r²SCAN run on orthorhombic Pd5CuZn2 (space group Pbam, No. 55) finished: ħω_p (intraband, unscreened) = 4.09 eV, minimum unscreened plasma energy over polarizations = 3.38 eV, negative of the ratio of the real to the imaginary part of the permittivity at 633 nm = 0.37, solar absorptivity of the opaque material = 35 %, luminous transmittance T_lum for a 10 nm thin film = 26 %, hyperbolic window width = 0.00 eV
r2SCAN+U+rVV10 run on rhombohedral K2CoBr6 (space group R-3m, No. 166) finished: ħω_p (intraband, unscreened) = 1.64 eV, lowest volume plasmon energy Ep = 1.57 eV, width of the transparent region above the plasmon frequency = 0.00 eV, solar absorptivity of the opaque material = 73 %, luminous transmittance T_lum for a 10 nm thin film = 90 %, average interband dielectric loss factor ε″ over the 800–2500 nm band = 8.8
r²SCAN run on monoclinic Ca4RuIn (space group C2/c, No. 15) finished: ħω_p (intraband, unscreened) = 2.44 eV, minimum unscreened plasma energy over polarizations = 1.45 eV, lowest volume plasmon energy Ep = 9.55 eV, negative of the ratio of the real to the imaginary part of the permittivity at 633 nm = 0.32, solar absorptivity of the opaque material = 42 %, luminous transmittance T_lum for a 10 nm thin film = 35 %
r²SCAN run on triclinic AgAl7 (space group P-1, No. 2) finished: ħω_p (intraband, unscreened) = 8.94 eV, minimum unscreened plasma energy over polarizations = 8.80 eV, lowest volume plasmon energy Ep = 15.65 eV, negative of the ratio of the real to the imaginary part of the permittivity at 633 nm = 1.1, solar absorptivity of the opaque material = 13 %, luminous transmittance T_lum for a 10 nm thin film = 9 %
r²SCAN run on hexagonal TiPdSn (space group P63/mmc, No. 194) finished: ħω_p (intraband, unscreened) = 2.96 eV, lowest volume plasmon energy Ep = 14.59 eV, solar absorptivity of the opaque material = 48 %, luminous transmittance T_lum for a 10 nm thin film = 26 %, average interband dielectric loss factor ε″ over the 800–2500 nm band = 29
r²SCAN run on orthorhombic LaCoAl2 (space group Cmcm, No. 63) finished: ħω_p (intraband, unscreened) = 3.39 eV, minimum unscreened plasma energy over polarizations = 3.11 eV, lowest volume plasmon energy Ep = 14.30 eV, solar absorptivity of the opaque material = 44 %, luminous transmittance T_lum for a 10 nm thin film = 24 %, hyperbolic window width = 0.00 eV
r²SCAN run on tetragonal NbPd14Au (space group P4/mmm, No. 123) finished: ħω_p (intraband, unscreened) = 4.07 eV, minimum unscreened plasma energy over polarizations = 3.49 eV, lowest volume plasmon energy Ep = 8.15 eV, negative of the ratio of the real to the imaginary part of the permittivity at 633 nm = 0.56, solar absorptivity of the opaque material = 29 %, luminous transmittance T_lum for a 10 nm thin film = 19 %
r²SCAN run on orthorhombic ScRh6Al5 (space group Cmmm, No. 65) finished: ħω_p (intraband, unscreened) = 4.06 eV, minimum unscreened plasma energy over polarizations = 3.72 eV, lowest volume plasmon energy Ep = 19.12 eV, solar absorptivity of the opaque material = 49 %, luminous transmittance T_lum for a 10 nm thin film = 30 %, hyperbolic window width = 0.00 eV
r²SCAN run on YScAs2 (space group P4/mmm) finished: ħω_p (intraband, unscreened) = 2.03 eV, minimum unscreened plasma energy over polarizations = 1.98 eV, lowest volume plasmon energy Ep = 16.71 eV, solar absorptivity of the opaque material = 60 %, luminous transmittance T_lum for a 10 nm thin film = 34 %, hyperbolic window width = 0.00 eV
r²SCAN run on tetragonal ThPd2Ge2 (space group I4/mmm, No. 139) finished: ħω_p (intraband, unscreened) = 5.02 eV, minimum unscreened plasma energy over polarizations = 4.35 eV, lowest volume plasmon energy Ep = 15.17 eV, solar absorptivity of the opaque material = 47 %, luminous transmittance T_lum for a 10 nm thin film = 29 %, hyperbolic window width = 0.00 eV
r²SCAN run on cubic Mn2WSi (space group Fm-3m, No. 225) finished: ħω_p (intraband, unscreened) = 2.50 eV, lowest volume plasmon energy Ep = 23.46 eV, interband threshold energy Eib = 0.50 eV, solar absorptivity of the opaque material = 43 %, luminous transmittance T_lum for a 10 nm thin film = 7 %, average interband dielectric loss factor ε″ over the 800–2500 nm band = 3.9
r²SCAN run on tetragonal TiTaRhPt (space group I-4m2, No. 119) finished: ħω_p (intraband, unscreened) = 4.75 eV, minimum unscreened plasma energy over polarizations = 4.65 eV, lowest volume plasmon energy Ep = 13.56 eV, solar absorptivity of the opaque material = 41 %, luminous transmittance T_lum for a 10 nm thin film = 19 %, hyperbolic window width = 0.00 eV
r²SCAN run on orthorhombic SrIrGe2 (space group Cmcm, No. 63) finished: ħω_p (intraband, unscreened) = 4.35 eV, minimum unscreened plasma energy over polarizations = 3.20 eV, lowest volume plasmon energy Ep = 15.17 eV, negative of the ratio of the real to the imaginary part of the permittivity at 633 nm = 0.01, solar absorptivity of the opaque material = 49 %, luminous transmittance T_lum for a 10 nm thin film = 40 %
r²SCAN run on Sc4Rh5Al (space group P4/mmm) finished: ħω_p (intraband, unscreened) = 2.69 eV, minimum unscreened plasma energy over polarizations = 2.53 eV, lowest volume plasmon energy Ep = 11.38 eV, negative of the ratio of the real to the imaginary part of the permittivity at 633 nm = 0.37, solar absorptivity of the opaque material = 42 %, luminous transmittance T_lum for a 10 nm thin film = 40 %
r²SCAN run on BiPtTeO6 (space group P-31c) finished: ħω_p (intraband, unscreened) = 2.32 eV, minimum unscreened plasma energy over polarizations = 2.27 eV, lowest volume plasmon energy Ep = 1.45 eV, width of the transparent region above the plasmon frequency = 0.74 eV, solar absorptivity of the opaque material = 73 %, luminous transmittance T_lum for a 10 nm thin film = 78 %
r²SCAN run on rhombohedral Ce5Fe2B6 (space group R-3m, No. 166) finished: ħω_p (intraband, unscreened) = 1.35 eV, minimum unscreened plasma energy over polarizations = 0.68 eV, lowest volume plasmon energy Ep = 15.17 eV, solar absorptivity of the opaque material = 44 %, luminous transmittance T_lum for a 10 nm thin film = 21 %, hyperbolic window width = 0.00 eV
r²SCAN run on tetragonal LaNiPdSnSb (space group P4/nmm, No. 129) finished: ħω_p (intraband, unscreened) = 4.40 eV, minimum unscreened plasma energy over polarizations = 3.90 eV, lowest volume plasmon energy Ep = 13.22 eV, negative of the ratio of the real to the imaginary part of the permittivity at 633 nm = 0.14, solar absorptivity of the opaque material = 46 %, luminous transmittance T_lum for a 10 nm thin film = 36 %
r²SCAN run on hexagonal Zr3Rh2Ga4 (space group P-6, No. 174) finished: ħω_p (intraband, unscreened) = 2.75 eV, minimum unscreened plasma energy over polarizations = 1.91 eV, lowest volume plasmon energy Ep = 15.64 eV, solar absorptivity of the opaque material = 44 %, luminous transmittance T_lum for a 10 nm thin film = 19 %, hyperbolic window width = 0.00 eV
r²SCAN run on tetragonal Zr5Fe4Zn (space group P4/mmm, No. 123) finished: ħω_p (intraband, unscreened) = 3.03 eV, minimum unscreened plasma energy over polarizations = 1.91 eV, lowest volume plasmon energy Ep = 15.67 eV, solar absorptivity of the opaque material = 42 %, luminous transmittance T_lum for a 10 nm thin film = 21 %, hyperbolic window width = 0.00 eV
r²SCAN run on HfIr (space group Cmcm) finished: ħω_p (intraband, unscreened) = 4.02 eV, minimum unscreened plasma energy over polarizations = 1.93 eV, lowest volume plasmon energy Ep = 14.40 eV, solar absorptivity of the opaque material = 45 %, luminous transmittance T_lum for a 10 nm thin film = 23 %, hyperbolic window width = 0.31 eV
r²SCAN run on Pr2Ru3Ge5 (space group Ibam) finished: ħω_p (intraband, unscreened) = 1.52 eV, minimum unscreened plasma energy over polarizations = 1.00 eV, lowest volume plasmon energy Ep = 17.01 eV, solar absorptivity of the opaque material = 51 %, luminous transmittance T_lum for a 10 nm thin film = 26 %, hyperbolic window width = 0.00 eV
r²SCAN run on tetragonal Mg2NiIr3Ge4 (space group P-4m2, No. 115) finished: ħω_p (intraband, unscreened) = 3.84 eV, minimum unscreened plasma energy over polarizations = 2.88 eV, lowest volume plasmon energy Ep = 18.40 eV, negative of the ratio of the real to the imaginary part of the permittivity at 633 nm = 0.14, solar absorptivity of the opaque material = 39 %, luminous transmittance T_lum for a 10 nm thin film = 24 %
r²SCAN run on orthorhombic Ca2Pt3 (space group Cmce, No. 64) finished: ħω_p (intraband, unscreened) = 3.51 eV, minimum unscreened plasma energy over polarizations = 2.31 eV, lowest volume plasmon energy Ep = 8.04 eV, solar absorptivity of the opaque material = 50 %, luminous transmittance T_lum for a 10 nm thin film = 32 %, hyperbolic window width = 0.00 eV
r²SCAN run on monoclinic La2Ni6GaSi (space group C2/m, No. 12) finished: ħω_p (intraband, unscreened) = 2.69 eV, minimum unscreened plasma energy over polarizations = 2.55 eV, lowest volume plasmon energy Ep = 12.98 eV, negative of the ratio of the real to the imaginary part of the permittivity at 633 nm = 0.48, solar absorptivity of the opaque material = 39 %, luminous transmittance T_lum for a 10 nm thin film = 26 %
r²SCAN run on monoclinic Mg2Pd8Sn (space group C2/m, No. 12) finished: ħω_p (intraband, unscreened) = 4.39 eV, minimum unscreened plasma energy over polarizations = 3.64 eV, negative of the ratio of the real to the imaginary part of the permittivity at 633 nm = 0.42, solar absorptivity of the opaque material = 36 %, luminous transmittance T_lum for a 10 nm thin film = 27 %, hyperbolic window width = 0.00 eV
r²SCAN run on tetragonal ZrPd9Al2 (space group P4/mmm, No. 123) finished: ħω_p (intraband, unscreened) = 3.69 eV, minimum unscreened plasma energy over polarizations = 3.05 eV, solar absorptivity of the opaque material = 41 %, luminous transmittance T_lum for a 10 nm thin film = 12 %, hyperbolic window width = 0.00 eV, average interband dielectric loss factor ε″ over the 800–2500 nm band = 34
r2SCAN+rVV10 run on hexagonal K6InS4 (space group P63mc, No. 186) finished: ħω_p (intraband, unscreened) = 1.15 eV, minimum unscreened plasma energy over polarizations = 0.91 eV, lowest volume plasmon energy Ep = 0.68 eV, interband threshold energy Eib = 0.85 eV, width of the transparent region above the plasmon frequency = 0.17 eV, solar absorptivity of the opaque material = 86 %
r²SCAN run on triclinic Pt2Ag2Au5 (space group P-1, No. 2) finished: ħω_p (intraband, unscreened) = 6.33 eV, minimum unscreened plasma energy over polarizations = 5.91 eV, lowest volume plasmon energy Ep = 22.17 eV, negative of the ratio of the real to the imaginary part of the permittivity at 633 nm = 0.62, solar absorptivity of the opaque material = 31 %, luminous transmittance T_lum for a 10 nm thin film = 30 %
r²SCAN run on rhombohedral SrMg2Au2Ga2 (space group R-3m, No. 166) finished: ħω_p (intraband, unscreened) = 5.35 eV, minimum unscreened plasma energy over polarizations = 3.98 eV, lowest volume plasmon energy Ep = 11.52 eV, negative of the ratio of the real to the imaginary part of the permittivity at 633 nm = 0.58, solar absorptivity of the opaque material = 38 %, luminous transmittance T_lum for a 10 nm thin film = 44 %
r²SCAN run on Ba2RhZn (space group P21/m) finished: ħω_p (intraband, unscreened) = 2.65 eV, minimum unscreened plasma energy over polarizations = 2.21 eV, lowest volume plasmon energy Ep = 6.53 eV, solar absorptivity of the opaque material = 49 %, luminous transmittance T_lum for a 10 nm thin film = 31 %, hyperbolic window width = 0.00 eV
r²SCAN run on Zr6CoP2 (space group P-62m) finished: ħω_p (intraband, unscreened) = 3.19 eV, minimum unscreened plasma energy over polarizations = 2.30 eV, lowest volume plasmon energy Ep = 17.99 eV, negative of the ratio of the real to the imaginary part of the permittivity at 633 nm = 0.02, solar absorptivity of the opaque material = 42 %, luminous transmittance T_lum for a 10 nm thin film = 22 %
r²SCAN run on rhombohedral CaIr6Ga12 (space group R-3m, No. 166) finished: ħω_p (intraband, unscreened) = 3.55 eV, minimum unscreened plasma energy over polarizations = 3.10 eV, lowest volume plasmon energy Ep = 16.55 eV, solar absorptivity of the opaque material = 47 %, luminous transmittance T_lum for a 10 nm thin film = 26 %, hyperbolic window width = 0.00 eV